Computed values

| Crystal | Symmetry | Functional | Result |
|---|---|---|---|
| ErRh4B4 | I41/acd | r²SCAN | CIE 1976 lightness 78; colour parameter a* -1; CIELAB b* (+ yellow, − blue) 1; metric chroma C*<sub>ab</sub> 2 |
| O<sub>18</sub>ThU<sub>8</sub> | P-1 | r²SCAN+U | unsigned on-site spin magnetic moment (U, w/ SOC) 1.58 μB |
| Bi<sub>2</sub>Hf<sub>3</sub>IrZr<sub>3</sub> | P-62m | r²SCAN | real permittivity ε′ at 633 nm 2.0; imaginary part of the dielectric constant at a wavelength of 633 nm 24 |
| Ca<sub>2</sub>Ga<sub>3</sub>Pt<sub>4</sub>Ti | P-4m2 | r²SCAN | main component V<sub>zz</sub> of the EFG tensor at Ca 1.07 ×10²¹ V/m²; Ca quadrupolar asymmetry parameter η<sub>Q</sub> 0.15; magnitude of the Ca quadrupole coupling constant 1.06 MHz; highest nuclear quadrupole resonance frequency of calcium 0.226 MHz; main component V<sub>zz</sub> of the EFG tensor at Ti 1.13 ×10²¹ V/m²; Ti quadrupolar asymmetry parameter η<sub>Q</sub> 0.00 |